Within PBEsol, substitutional cadmium on the bismuth site in Bi₂Ge₃O₉ (space group #176) (1 in 4) (remark: doubtful: the moment doesn't fit the electron count, so bands are partly filled on this k-mesh) is found to have a total spin magnetic moment of the cell of 0.778 μB and a highest spin moment of any atom of 0.118 μB.
Within HSE06, a (100) slab of Pd₄Sn (space group #43) (4.8 Å film) is found to have a calculated band gap of 0.00 eV.
Within r2SCAN, a (110) slab of NbNi₂ (space group #63) (7.7 Å film) is found to have an E_vac − EF of 3.64 eV.
A neutral Ga vacancy (site 2 of 3) in Ba2PtZn3Ga4 (space group P-4m2) (30-atom cell, from the pure elements) was studied in r2SCAN+SOC (remark: doubtful: it includes the strain energy of another functional's geometry), where its E_form equals 0.91 eV.
A neutral Cu interstitial in BaCuCoF6 (space group C2) (27-atom cell) was studied in LC-ωPBE (remark: doubtful), where its calculated maximum gap around the Fermi energy equals 5.757 eV.
Within r2SCAN-L, Sc₂RuCo (space group #123) (remark: doubtful: it includes the strain energy of another functional's geometry) is found to have a formation energy of -0.45 eV atom⁻¹.
Within HISS, a neutral nitrogen-site vacancy (next to 2 Mg, 3 Sc and 1 Ta) in MgSc₂TaN₄ (space group #10) (32-atom cell) is found to have a near-Fermi-level density of states (DOS, window half-width ≈ 0.4 eV) of 0.157 states/eV per atom.
A (101̄0) slab of Pd₂Bi (space group #189) (13.3 Å film) was studied in HSE06 (remark: doubtful: it includes the strain energy of another functional's geometry), where its γ_surf equals 0.83 J m-2.
HfZr₂Fe₉ (space group #166) was studied in PBEsol, where its near-Fermi-level density of states (DOS, window half-width ≈ 0.4 eV) equals 1.111 states/eV per atom, its spin polarization P close to the Fermi level equals -13.00 % and its highest spin moment of any atom equals 1.738 μB.
Within rSCAN, Pt2In3 (space group C2/m) is found to have a near-Fermi-level density of states (DOS, window half-width ≈ 0.4 eV) of 0.227 states/eV per atom.
Within r2SCAN-L, substitutional nickel on the aluminum site in delafossite CuAlO₂ (space group #166) (1 in 7) is found to have a total spin magnetic moment of the cell of 1 μB and a highest spin moment of any atom of 1.295 μB.
Within HSE06, a (110) slab of Pd₄Cu₅ (space group #139) (11.3 Å film) is found to have a near-Fermi-level density of states (DOS, window half-width ≈ 0.2 eV) of 0.294 states/eV per atom.
Within HSE06, the (101) surface of HfTi2Al4 (space group I4/mmm) (16.6 Å film) (remark: doubtful: it includes the strain energy of another functional's geometry) is found to have a γ_surf of 1.88 J m-2.
Within HSE06, a (010) slab of Y₆C₂PS₃ (space group #12) (11.3 Å film) (remark: doubtful: it includes the strain energy of another functional's geometry) is found to have a γ_surf of 1.89 J m-2.
A (110) slab of RuCuAl₃ (space group #107) (6.6 Å film) was studied in r2SCAN, where its γ_surf equals 1.39 J m-2.
Within r2SCAN+SOC, substitutional tantalum on the calcium site (11-fold site) in Ca₂AuGe₂ (space group #12) (1 in 12) is found to have a near-Fermi-level density of states (DOS, window half-width ≈ 0.4 eV) of 0.276 states/eV per atom.
Within HSE06, substitutional germanium on the molybdenum site in MgMoN₂ (space group #194) (12.5% Ge) is found to have a calculated maximum gap around the Fermi energy of 0.940 eV and a calculated E_gap (HOMO-LUMO) of 0.114 eV.
Within r2SCAN+D3(BJ), Y substituting for In in hexagonal InGaO3 (space group P63/mmc) (1 in 6) is found to have a calculated maximum gap around the Fermi energy of 2.471 eV and a calculated E_gap (HOMO-LUMO) of 2.471 eV. Measurements on undoped InGaO3 (β-Ga2O3 type, C2/m) find a band gap of 3.3 eV (approximate).
TaMn2Ge (space group P4/mmm) was studied in PBEsol, where its elastic stiffness c13 equals 173.9 GPa, its elastic stiffness c33 equals 368.2 GPa, its elastic stiffness c44 equals 127.7 GPa, its highest spin moment of any atom equals 0.552 μB and its ν_VRH equals 0.292.
Substitutional bromine on the sulfur site (site 2 of 5) in TaW₃S₅Te₃ (space group #6) (1 in 10) was studied in r2SCAN, where its near-Fermi-level density of states (DOS, window half-width ≈ 0.4 eV) equals 0.298 states/eV per atom.
Within SOGGA, substitutional bismuth on the tin site in SrSnO₃ (space group #63) (1 in 6) (remark: doubtful: it includes the strain energy of another functional's geometry) is found to have a substitution energy E_sub of 2.59 eV.
A (100) slab of Y₂Pt₂In (space group #127) (15.4 Å film) was studied in SCAN+rVV10, where its E_vac − EF equals 3.40 eV.
Substitutional indium on the germanium site in Be₂Ge₂PAs₃ (space group #5) (8.33% In) was studied in r2SCAN, where its calculated maximum gap around the Fermi energy equals 0.909 eV and its calculated E_gap (HOMO-LUMO) equals 0.000 eV.
A (110) slab of Ta₅WRu₄ (space group #123) (9.0 Å film) was studied in r2SCAN, where its E_vac − EF equals 4.64 eV.